Computed values

## dissociation of adsorbed CF into C* and F* on Rh(100)
harmonic transition-state theory on r2SCAN+rVV10//rev-vdW-DF2 results
remark: the same calculation in rev-vdW-DF2 missed its lab check on barriers
log₁₀ of the forward rate constant k_f (s⁻¹) at 200 °C: 3.1
log₁₀ of the forward rate constant k_f (s⁻¹) at 300 °C: 4.9
log₁₀ of the forward rate constant k_f (s⁻¹) at 400 °C: 6.2
base-10 logarithm of the per-site reverse rate constant in s⁻¹ at 300 °C and unit coverages: -0.9

## *RuO3(OH) + *H → *RuO3 + *H2O on the mixed Al/Ru-terminated RuAl(110) surface
harmonic transition-state theory on r2SCAN+rVV10//rev-vdW-DF2 results
remark: the same calculation in rev-vdW-DF2 missed its lab check on barriers; the saddle is only one stage's, and another may be higher; DFT didn't follow the whole path; the slab's lower magnetic state isn't used
log10 of the forward rate constant in s⁻¹ at 200 °C, per site at unit coverages: -1.2
log10 of the forward rate constant in s⁻¹ at 300 °C, per site at unit coverages: 1.2
log10 of the forward rate constant in s⁻¹ at 400 °C, per site at unit coverages: 2.8
base-10 logarithm of the per-site reverse rate constant in s⁻¹ at 300 °C and unit coverages: 8.0

## an O vacancy in amorphous In-Ga-Zn oxide (In:Ga:Zn = 3:1:1), 168-atom sample no. 2
HSE06 (relaxed in HSE06) + transition-state theory with r2SCAN prefactors results
remark: a learned potential made the glass; not checked against measurements
log10 of the frequency factor D_0 for diffusion in cm²/s, charge +2, 100–400 °C: -2.0

## second transition state in the aqueous cleavage of the Si-H bond of Si(SiH3)3-H (a cluster model of silicon) by F⁻, 4 further explicit waters, etchant at 1 mol/L, associative path; at this point: Si-H breaks and H transfer
B3LYP-D4/C-PCM results
Si–H(leaving group) distance: 2.294 Å
imaginary frequency magnitude: 98 cm^-1

## non-crystalline In-Ga oxide of metal composition In:Ga = 2:1, Ga atom (neighbours O at 1.83, 1.83, 1.87 and 1.94 Å; nearest metal In at 3.20 Å), sample 7, generated by quenching, no defect introduced
HSE06 ΔSCF on r2SCAN geometries results
remark: not checked against measurements; a learned potential made the glass
Ga 2p binding energy relative to the average for gallium in the defect-free film: 0.06 eV

## gas-phase dissociative ionization e⁻ + GeCl3(hfac) → GeCl3⁺ + hfac + 2 e⁻, hfac: hexafluoroacetylacetonato
B2GP-PLYP-D3(BJ)//ωB97X-D3(BJ) results
remark: not checked against measurements
thermochemical reaction threshold ΔE(0 K): 11.65 eV

## bare β-Si3N4 (0001) surface, surface Si atom (bonded to 3 N, and to O of the adsorbate; 0.3 Å below the adsorbate-free surface's top heavy atom; Si-N 1.70 to 1.76 Å, Si-adsorbate O 1.77 Å) beside intact adsorbed CO2, adsorbed at a surface density of 0.67 × 10¹⁴ per cm²
r2SCAN on r2SCAN+rVV10 geometries results
remark: the surface is metastable, as it has a lower form
atoms-in-molecules (AIM) charge on Si in the ground state: 3.06 e
net Bader charge of the core-ionized silicon atom, core-hole charge included: 2.95 e

## C (space group Fd-3m), Be on C's site next to N on C's site, in its lowest form at each charge
DFT (r2SCAN) results
acceptor ionization energy (0/-): 0.88 eV
pressure coefficient of the (0/-1) transition level relative to the valence band maximum: -1 meV/GPa
pressure derivative of the (0/-1) level depth below the conduction-band minimum: 6 meV/GPa

## zinc-blende GaAs (space group F-43m), nickel atom occupying a gallium lattice site, most stable configuration of each charge state
hybrid DFT (HSE06) results
lowest of the three principal elastic dipole components, charge -2, Fermi level pinned to the VBM (positive = lattice dilation): -3.7 eV
intermediate principal component of the defect elastic dipole in charge state -2, Fermi energy at the valence-band maximum, positive for a defect that expands the host: -0.7 eV
largest principal value of the elastic dipole tensor in charge state -2 with the Fermi level at the VBM (positive for lattice expansion): -0.7 eV

## bare W(110), band of the rock of CH3 bonded to Si (mixed with the rock of CH3 bonded to Si and W; the lower in wavenumber of 2 such; one mode per cell) at the reacting site after the step SiMe3(NMe2) → SiMe3* + NMe2*, 1.1 nm² cell
r2SCAN+rVV10 results
remark: the product may have lower forms
assigned motion's contribution to the vibrational band: 67 %

## non-crystalline Ga-Zn oxide of metal composition Ga:Zn = 5:1, O atom (bonded to 3 Ga; 2.79 Å from the defect) at interstitial H (charge -1; as a hydroxyl; nearest metals Ga at 2.4 Å, Ga at 2.5 Å, Zn at 2.8 Å, Ga at 2.9 Å and Ga at 3.0 Å)
LAK on r2SCAN geometries results
remark: such values missed their lab check; a learned potential made the glass; metals trap two of the electrons; includes a lasting rearrangement of the glass
¹⁷O C_Q: 5.02 MHz

## non-crystalline Ga-Zn oxide of metal composition Ga:Zn = 2:1, O atom (bonded to 1 Ga and 2 Zn; 1.61 Å from the defect) at interstitial H (charge +1; as a hydroxyl; nearest metals Ga at 2.4 Å, Ga at 2.6 Å, Zn at 2.6 Å, Ga at 2.6 Å and Zn at 3.2 Å)
LAK on r2SCAN geometries results
remark: such values missed their lab check; a learned potential made the glass
¹⁷O C_Q: -3.32 MHz

## I abstraction from adsorbed SiI2OC(CH3)(CHC(CH3)(O)) to give adsorbed SiIOC(CH3)(CHC(CH3)(O)) and adsorbed I on the Sc/Si-terminated ScSi(010) surface (axes c < a < b)
RPBE//rev-vdW-DF2 results
remark: not checked against measurements
energy change of the surface reaction, each species adsorbed on its own: -1.25 eV

## SiH2I2 adsorbed on Si0.5Ge0.5(100), with OH on each dimer's Si and H on its Ge, on alternate sides of the row, coverage 0.82 per nm², intact
r2SCAN+rVV10 results
remark: one random arrangement of the alloy; at best metastable, as a reacted form is lower in r2SCAN+rVV10
smallest H-acceptor separation among surface-donated O-H···I hydrogen bonds: 2.63 Å
largest change in I-Si bond length on adsorption: 0.033 Å
largest change in Si-H bond length on adsorption: -0.005 Å

## cubic BAs, erbium atom occupying a boron lattice site
r2SCAN with HSE06 band edges results
max. stable charge state q: 2 e
lower end of the stable charge-state range: 0.00 e

## Si3H8 adsorbed at 4.8 CH3 nm⁻² precoverage on the Si-terminated tetragonal WSi2(112) surface, supercell area of 1.24 nm²
rev-vdW-DF2 results
remark: this method missed its lab check on clean surfaces
E_ads (negative if bound): -0.37 eV
ΔΔE_ads vs. clean surface (positive = weaker binding): 0.17 eV

## Re (space group P6_3/mmc), iridium diffusion by exchange with a vacancy, Re-site substitutional–vacancy pair, vacancy also on the Re site
PBEsol on r2SCAN geometries results
remark: the same calculation in r2SCAN missed its lab check on differences between solutes
activation energy of diffusion with equilibrium vacancies: 5.94 eV
diffusion activation energy at constant vacancy concentration: 2.45 eV

## hydroxylated monoclinic HfO2 (-111) facet with 2.3 terminal OH and 2.3 μ-OH groups per nm², Hf atom (bonded to 4 N, and to O of the surface) of intact adsorbed Hf(NEt2)4, adsorbed at a surface density of 0.57 × 10¹⁴ per cm²
HSE06 ΔSCF on r2SCAN+rVV10 geometries results
remark: not checked against measurements; at best metastable, as a reacted form is lower; less sure for a transition metal in a compound
core-level Hf 4f7/2 binding-energy shift (relative to Hf bonded to 4 N in gaseous Hf(NEt2)4): -0.18 eV

## protolytic elimination of HCl from Zr(CH3O)Cl3 + CH3OH to form Zr(CH3O)2Cl2 in the gas phase
transition-state theory with Eckart tunneling on ωB97M-V//ωB97X-D3(BJ) results
remark: this method missed its lab check on rates
base-10 logarithm of the limiting high-pressure rate constant k_∞ in cm³ molecule⁻¹ s⁻¹ at 100 °C: -15.1
base-10 logarithm of the limiting high-pressure rate constant k_∞ in cm³ molecule⁻¹ s⁻¹ at 200 °C: -14.9
base-10 logarithm of the limiting high-pressure rate constant k_∞ in cm³ molecule⁻¹ s⁻¹ at 300 °C: -14.7
base-10 logarithm of the limiting high-pressure rate constant k_∞ in cm³ molecule⁻¹ s⁻¹ at 400 °C: -14.6

## a Ge dangling bond (backed by three Ge) near the interface of GeO2 on Ge(001), 0.9 Å into the Ge from interface 1, total charge 0, reaction: Ge-F + H2O → Ge-OH + HF
hybrid DFT (HSE06) results
remark: one path at one site in one model; an end point may not be fully relaxed; not checked against measurements
ΔE = E_final − E_initial: 0.10 eV

## NiSi2 (space group Fm-3m), vanadium hopping between interstitial positions
DFT (r2SCAN) results
Bader charge on V at the saddle point: 0.89 e
transition-state vanadium magnetic moment: 1.91 μ_B
defect relaxation volume in the saddle-point configuration: 19.0 Å³
shortest V-Si interatomic distance at the saddle point: 2.35 Å
shortest V-Ni interatomic distance at the saddle point: 2.38 Å

## wurtzite AlN co-doped with Li (4.17% of cation sites) and Si (8.33% of cation sites), stress-free, single Al42Si4Li2N48 special quasirandom structure, lowest-barrier path found without constraints for polarization reversal in 48 formula units
r2SCAN+rVV10 results
V‡ per cation site: 20.93 Å³
c/a at the transition state: 1.615
calculated bandgap energy (at the transition state): 3.73 eV

## cubic BN, defect pair of a beryllium atom occupying a boron lattice site and a beryllium atom occupying a boron lattice site, charge -1, spin 1/2, about C2v symmetry, nucleus: N with 4 B at 1.55 to 1.57 Å, 2.47 Å from the atom with the most spin, mean of 4 alike
PBEsol on HSE06 geometries results
¹⁴N isotropic hyperfine coupling constant: 1.27 MHz
¹⁴N anisotropic hyperfine constant b (A∥ = a + 2b): 1.64 MHz
¹⁴N quadrupole coupling constant e²qQ/h: 0.22 MHz
Voronoi spin population of the atom: 0.025 electrons

## TiBr4(ads) on C54-TiSi2(111) (Si-term., 5.9 I/nm² preadsorbed), supercell area of 1.36 nm²
rev-vdW-DF2 results
remark: this method missed its lab check on clean surfaces; the layer has a lower arrangement that the search missed
E_ads (negative if bound): -0.51 eV

## near-interface C_O plus H in an a-Al2O3/a-InGaZnO4 stack, 0.1 Å into the a-InGaZnO4 from interface 2
DFT (r2SCAN) results
remark: one site in one model; shallow levels aren't counted; the passivant doesn't stay bonded at the defect; includes a wider rearrangement of the stack
charge state stable throughout the band gap of amorphous InGaZnO4: 7 e

## reactant complex of the gas-phase abstraction Ru(C2H5)Cp(CO)2 + O → Ru(C2H4)Cp(CO)2 + OH, triplet multiplicity
ωB97X-D3(BJ) results
ΔS(298 K, 1 bar) relative to separated reactants: -114.3 J/(mol K)
internuclear distance R(Ru–O) of the additional bond between the two reactant fragments: 2.52 Å
Mayer bond order for the additional inter-reactant Ru-O bond: 0.44
Hirshfeld fragment charge (first reactant): 0.23 e
net spin population on the first reactant fragment: 0.46

## diamond-cubic Ge (space group Fd-3m), Bi on Ge's site next to P on Ge's site, at the measured lattice, charge +1, spin 1/2, about Cs symmetry, nucleus: Ge with 4 Ge at 2.44 to 2.45 Å, 5.95 Å from the atom with the most spin, mean of 2 alike
DD-PBE0 on HSE06 geometries results
remark: this charge is never the stable one
Voronoi spin population of the atom: 0.011 electrons

## OsAl (space group Pm-3m), free-standing 0.57 nm diameter [111] nanowire, 10 atoms per repeat, as Al5Os5, 300 K, current along the wire
DFT (r2SCAN) results
remark: not checked against measurements; partly reconstructed from the ideal cut; magnetic here, unlike the bulk, perhaps spuriously; functionals differ widely on its moments
G_ball: 2.01 G₀
ballistic conductance per unit cross-sectional area: 0.600 ×10¹⁵ S/m²
ballistic conductance per unit area relative to bulk: 0.435
σ/σ_bulk in the constant relaxation time approximation with τ = τ_bulk: 0.234
relative contribution of the majority spin channel to the total ballistic conductance: 50 %

## rutile SnO2 (space group P42/mnm), Bi on Sn's site, net spin 1 μB at charge 0 and 0 μB at charge -1
HSE06 + one-dimensional multiphonon theory results
remark: such values missed their lab check badly, and real capture can be far faster
direct multiphonon electron capture cross-section at 300 K, charge state 0: 3.4e-14 cm²
direct multiphonon electron capture cross-section at 150 K, charge state 0: 4e-14 cm²
direct multiphonon electron capture cross-section at 450 K, charge state 0: 3.2e-14 cm²
electron trapping coefficient at 300 K via direct multiphonon emission, trap charge state 0 prior to capture: 8.2e-07 cm³/s
apparent activation energy for thermally activated electron capture, from σ_n(T) near 300 K, capture at charge 0: 0.00 eV

## V2AlC (space group P6_3/mmc), tungsten hopping between interstitial positions
optB86b-vdW on r2SCAN geometries results
remark: not checked against measurements; a structure wasn't relaxed in its final electronic state
activation energy for migration within the (001) plane: 1.05 eV
E_m (3D), upper bound: 4.42 eV
dissolution energy of W at the rate-limiting saddle point (reference: bulk tungsten): 5.59 eV
relative energy of the true interstitial configuration, referenced to the most stable configuration with the atom on a host site: 0.32 eV
interstitial migration energy E_m along a path that never takes a substitutional site: 0.93 eV

## gas-phase reaction of (η5-C5H5)In with PH3 to form In(PH2) and C5H6
PBE0-D3(BJ)//ωB97X-D3(BJ) results
remark: the same calculation in ωB97M-V missed its lab check on activation energies
enthalpy of activation at 298 K (singlet pathway, from separated reactants): 102.8 kJ mol⁻¹

## the gas-phase protolysis SiHCl2F + HF → SiHClF2 + HCl
CCSD(T)//ωB97X-D3(BJ) results
ΔH of reaction at 298 K: -56.7 kJ mol⁻¹